Calculated properties

Task: estimate the r2SCAN+rVV10 result for the etch step (*O)2SiF2 + Cl(g) → (*O)SiClF2 + *O• (Cl• breaking the Si-O back bond, from the Si side; once the site has reacted with 1 HF) on a-SiO2 with 4.1 F/nm² (initial first coordination shell of one Si: F at 1.56, 1.57 Å and O at 1.60, 1.60 Å, in-plane cell area 1.45 nm²) (remark: one patch of a glass that a learned potential made; one site of one small amorphous model; the surface is metastable, as it has a lower form).
Answer: interatomic Si-Cl distance in the activated complex (bond made by the reaction) 2.07 Å, interatomic Si-O distance in the activated complex (bond cleaved by the reaction) 2.28 Å and lower bound on the imaginary frequency of the transition state 84 cm⁻¹

Q: What does DFT (r2SCAN) give for interstitial N next to interstitial N in diamond cubic Si (Fd-3m) (charge 0, C2h symmetry, local vibrational mode: the 7th highest of 8, mostly of atoms other than the defect's N and N)?
A: The vibrational frequency in the harmonic approximation is 548 cm⁻¹ and the harmonic wavenumber ν̃ with both of the defect's nitrogen-14 atoms replaced by nitrogen-15 is 547 cm⁻¹.

Task: estimate the HSE06 on r2SCAN geometries result for an O atom (of a hydroxyl; neighbours Zn at 1.96 Å (which has 4 O), In at 2.13 Å (6 O); H at 0.966 Å; 0.97 Å from the defect) at interstitial H (charge -1; as a hydroxyl; nearest metals Zn at 2.4 Å, In at 2.5 Å, Zn at 2.6 Å, In at 2.6 Å and Zn at 2.8 Å) in a-InZnO (In:Zn = 1:3) (remark: such values missed their lab check; a learned potential made the glass; metals trap two of the electrons, and in HSE06 such forms are almost never as stable as charge +1; includes a lasting rearrangement of the glass).
Answer: NQCC C_Q for ¹⁷O -6.39 MHz and quadrupole asymmetry parameter η 0.84

Q: What does HSE06 ΔSCF give for an O atom (bonded to 2 Al at 1.73 to 1.78 Å and 1 Zn at 2.10 Å; 2.6 Å from the defect's centre; 0.2 Å into the amorphous InGaZn4O7 from the interface) at C on O's site with added H (charge -1; 1.6 Å into the amorphous InGaZn4O7 from the interface) in a stack of non-crystalline Al2O3 layer over a non-crystalline InGaZn4O7 underlayer (remark: atoms' shifts narrowly missed their lab check; one small model of the interface; a lower structure may be missing)?
A: The O 1s binding energy shift with respect to the same atom without the defect is -0.69 eV.

Task: estimate the r2SCAN+rVV10//rev-vdW-DF2 result for the reaction cyclo[CH(O)CHCH2CHCHCH]* + O* → cyclo[CCH(O)CHCHCHCH2]* + OH* on Rh(211) (remark: the same calculation in rev-vdW-DF2 missed its lab check; the slab's lower magnetic state isn't used).
Answer: E_act vs. separately adsorbed reactants 1.11 eV

Q: What does r2SCAN with HSE06 band edges give for interstitial Mg in rhombohedral YOF (R-3m) (in the growth that favours it most, with chemical potentials relative to the elements of 0 eV for Mg) (remark: a lower state may be missing; not checked against measurements)?
A: The formation energy E_f of the defect with charge +2 for a Fermi level at the top of the valence band is -6.25 eV and the formation energy with the Fermi level at midgap is 0.39 eV.

Q: What does transition-state theory on r2SCAN+rVV10 give for one Kr atom in phosphosilicate glass with one P to eight Si (modelled as Si32P4O74) (at one cell's bottleneck, in a ring of 11 Si, 1 P and 12 O atoms, centred 2.07 Å from the nearest atom of the undisturbed glass, closest contact Kr to O 2.65 Å) (remark: not checked against measurements; the glass is a bond-switching model; uncertain by an order of magnitude or more; a real film may be far more permeable)?
A: The log₁₀[P/(mol m⁻¹ s⁻¹ Pa⁻¹)] (that cell, dilute gas, 25 °C) is -37.8, the log₁₀[P/(mol m⁻¹ s⁻¹ Pa⁻¹)] (that cell, dilute gas, 200 °C) is -29.1, the log₁₀[P/(mol m⁻¹ s⁻¹ Pa⁻¹)] (that cell, dilute gas, 400 °C) is -24.7 and the log₁₀[P/(mol m⁻¹ s⁻¹ Pa⁻¹)] (that cell, dilute gas, 900 °C) is -20.2.

Q: What does HISS + transition-state theory with a kT/h prefactor give for a Si DB (back bonds: 2 Ge, 1 O) near the HfO2/SiO2/Si0.75Ge0.25(001) interface (Si0.75Ge0.25 pseudomorphic to Si) (0.4 Å into the Si0.75Ge0.25 from interface 4, the lower (001) face of Si0.75Ge0.25 against SiO2, total charge +1, reaction: Si-H → bare Si + H in a nearby bond) (remark: one path at one site in one model; the same calculation in HSE06 missed its lab check)?
A: The log10 of the ZPE-corrected reverse rate constant in s⁻¹ at 125 °C is -0.4 and the log10 of the ZPE-corrected reverse rate constant in s⁻¹ at 400 °C is 5.3.

Q: What does optB88-vdW//r2SCAN+rVV10 give for an inhibitor layer of hexanethiol (bound by HexSH → C6H13S* + H*, opening a bond of the surface) on amorphous Si3N4 with 4.3 NH2 and 4.3 NH per nm² (1.16 nm² cell) (remark: r2SCAN+rVV10 missed its lab check on layers' densities and losses; one patch of a glass that a learned potential made; sensitive to the site; the slab has a lower form; this layer may not form)?
A: The areal density at saturation (limit: no sites left, or further molecules bound more than 1.0 eV less strongly than the first) is 2.6 molecules per nm².

Task: estimate the DFT-LDA result for KTaO3 (perovskite) ((001) film at +1% biaxial strain, space group Amm2, pseudocubic axes a ≤ b, single domain at 0 K and fixed strain) (remark: the same calculation in r2SCAN+rVV10 missed its lab check; the cell is polar, so this may be a frozen ferroelectric's response; the soft mode is very sensitive to the pseudopotentials).
Answer: through-thickness large-signal dielectric constant κ for a ±1 MV/cm field swing 75.1, through-thickness polarization induced by a 1 MV/cm field 6.56 μC cm⁻² and stored energy density U (E = 1 MV/cm, out of plane) 3.16 J/cm³

Q: What does r2SCAN+rVV10 give for Cl-adsorbed Ag(100) (θ = 18.1 Cl/nm², initially adsorbate-free surface) (lateral cell area of 1.33 nm²) (remark: a rebuilt layer, which a real surface needn't reach; from a provisional projection)?
A: The back-bond strength as mean ICOHP before modification, Ag–Ag bonds that stay intact at surface Ag bonding to 2 added Cl is -0.61 eV and the post-modification mean ICOHP of surviving Ag-Ag back bonds at surface Ag bonded to 2 added Cl is -0.59 eV.

Q: What does PBEsol ΔSCF on r2SCAN+rVV10 geometries give for a C atom (bonded to 3 H and N; C-N 1.38 Å) of intact adsorbed SiMe3(NMe2) on Ir(111), with a quarter layer of O in fcc hollows (2×2) (coverage 0.98 per nm²) (remark: its lab check passed, but had no case like this; at best metastable, as a reacted form is lower)?
A: The C 1s core-level binding energy relative to E_F (calibrated against one experimental peak) is 284.71 eV.

Task: estimate the r2SCAN+rVV10 result for the reaction MeSO3H → O3SMe* + H* (by O-H scission, with the H going to the surface's N; MeSO3H = methanesulfonic acid) on bare TiN(100) (1.16 nm² cell) (remark: its electronic state is in doubt).
Answer: d(H–N) of the new bond in the product 1.02 Å

Task: estimate the ωB97M-V//r2SCAN+rVV10 result for SiMe3(NMe2) adsorbed on bare GaN(10-10) (coverage 1.01 per nm², reacted: split into SiC4H12N (on Ga and N) and CH3 (on Ga), 1 Si-C bond opened) (remark: not checked against measurements; other products may be lower).
Answer: ΔE_ads, reactive, from the gas phase (exothermic < 0) -3.85 eV

Task: estimate the r2SCAN-D4//ωB97X-D3(BJ) result for the gas-phase dissociative ionization e⁻ + Fe(CO)3(N2) → Fe(CO)3⁺ + N2 + 2 e⁻ (remark: not checked against measurements).
Answer: thermodynamic threshold energy at 0 K 8.70 eV

Q: What does HSE06 on r2SCAN+rVV10 geometries give for an isolated slab with 6 metal-atom layers built from bulk non-polar Pbcn ZrO2 in the (001) orientation (indices in the a, b, c = 5.0, 5.6, 5.2 Å setting, adsorbate-free) (remark: not checked against measurements; the Pbcn crystal isn't quite a minimum; the film left that phase as it relaxed, and what it became depends on the search; the k-mesh can miss a band edge)?
A: The ionisation energy (mean of both faces) is 8.41 eV, the E_ea averaged over the two sides is 3.39 eV and the theoretical band gap (counting any surface states) is 5.02 eV.